Simulation summary

r2SCAN run on niobium gold aluminum carbide (Nb4AuAlC2) (P-6m2, No. 187) finished: formation energy from the elements = -0.57 eV per atom